Simulation summary

trigonal ScHf<sub>2</sub>N [P-3m1, no. 164]; r²SCAN; formation energy from the elements -1.07 eV per atom
monoclinic Ca<sub>2</sub>PbZrO<sub>6</sub> [P2<sub>1</sub>/c, no. 14]; r²SCAN; formation energy from the elements -2.77 eV per atom
hexagonal Co<sub>2</sub>SnSb [P-6m2, no. 187]; r²SCAN; formation energy from the elements 0.01 eV per atom
CsRh4Pd6Zn4As4 [I4/mmm]; r2SCAN+rVV10; formation energy from the elements -0.56 eV per atom
hexagonal Bi<sub>2</sub>W<sub>3</sub>O<sub>12</sub> [P6<sub>3</sub>, no. 173]; r2SCAN+U+rVV10; formation energy from the elements -1.95 eV per atom
orthorhombic Al<sub>4</sub>Mo<sub>5</sub>ReN<sub>12</sub> [Amm2, no. 38]; r²SCAN; formation energy from the elements -0.88 eV per atom
monoclinic GaCrO<sub>3</sub> [C2/c, no. 15]; r2SCAN+U; formation energy from the elements -2.27 eV per atom
TlSn2F5 [P3]; r²SCAN; formation energy from the elements -2.30 eV per atom
triclinic Cs<sub>2</sub>WO(O<sub>2</sub>)F<sub>4</sub> [P1, no. 1]; r2SCAN+rVV10; formation energy from the elements -2.59 eV per atom
trigonal Si [P-3m1, no. 164]; r²SCAN; formation energy from the elements 0.11 eV per atom
trigonal Zr<sub>2</sub>GeTe<sub>2</sub> [P-3c1, no. 165]; r2SCAN+D4; formation energy from the elements -0.97 eV per atom
monoclinic Na<sub>2</sub>Se<sub>2</sub>O<sub>5</sub> [P2<sub>1</sub>/m, no. 11]; r²SCAN; formation energy from the elements -1.32 eV per atom [measured: Na2Se2O5 (phase not stated): formation enthalpy -1219.6 kJ/mol (298.15 K, solution calorimetry)]
tetragonal Na<sub>2</sub>ThCl<sub>6</sub> [P4<sub>2</sub>/mnm, no. 136]; r2SCAN+rVV10; formation energy from the elements -2.36 eV per atom
Cd7(SH)S6Cl [P21/m]; HSE06+D3; formation energy from the elements -0.73 eV per atom
trigonal BaRuO<sub>3</sub> [P321, no. 150]; r²SCAN; formation energy from the elements -2.03 eV per atom
tetragonal MgNi<sub>2</sub>As<sub>2</sub> [I4/mmm, no. 139]; r²SCAN; formation energy from the elements -0.30 eV per atom
monoclinic Sr<sub>21</sub>Sm<sub>2</sub>O<sub>24</sub> [P2/m, no. 10]; r²SCAN; formation energy from the elements -3.04 eV per atom
orthorhombic Y<sub>4</sub>CuV<sub>3</sub>O<sub>16</sub> [C222, no. 21]; r2SCAN+U; formation energy from the elements -2.79 eV per atom
cubic Rb<sub>2</sub>LiLaH<sub>6</sub> [Fm-3m, no. 225]; HSE06; formation energy from the elements -0.23 eV per atom
rhombohedral RuV(BO<sub>3</sub>)<sub>2</sub> [R-3, no. 148]; r²SCAN; formation energy from the elements -2.19 eV per atom
orthorhombic SrLa<sub>2</sub>NiS<sub>2</sub> [Cmcm, no. 63]; r²SCAN; formation energy from the elements -1.66 eV per atom
orthorhombic CsPrTeCl<sub>2</sub> [Pnma, no. 62]; r2SCAN+rVV10; formation energy from the elements -2.23 eV per atom
orthorhombic YbIrGaGe [Pnma, no. 62]; r²SCAN; formation energy from the elements -0.74 eV per atom
orthorhombic K<sub>2</sub>CaBr<sub>4</sub> [Pbam, no. 55]; r2SCAN+rVV10; formation energy from the elements -2.14 eV per atom
trigonal Rb<sub>2</sub>La<sub>5</sub>In<sub>2</sub>Te<sub>6</sub> [P-3m1, no. 164]; r2SCAN+rVV10; formation energy from the elements -1.57 eV per atom
Ir4Zn3Ga [Im-3m]; r²SCAN; formation energy from the elements -0.29 eV per atom
triclinic SrNi<sub>5</sub>Co<sub>2</sub>O<sub>14</sub> [P-1, no. 2]; r2SCAN+U; formation energy from the elements -1.10 eV per atom
orthorhombic CdBeSe<sub>2</sub> [Pna2<sub>1</sub>, no. 33]; r²SCAN; formation energy from the elements -0.83 eV per atom
orthorhombic IrSiTe [Fdd2, no. 43]; r2SCAN+rVV10; formation energy from the elements -0.49 eV per atom
hexagonal Hf<sub>2</sub>PS<sub>2</sub> [P6<sub>3</sub>/mmc, no. 194]; r2SCAN+rVV10; formation energy from the elements -1.61 eV per atom
monoclinic AgInHfS<sub>4</sub> [P2/m, no. 10]; r2SCAN+rVV10; formation energy from the elements -1.05 eV per atom
orthorhombic InAl<sub>2</sub>Sb<sub>3</sub> [Cmc2<sub>1</sub>, no. 36]; r2SCAN+rVV10; formation energy from the elements -0.22 eV per atom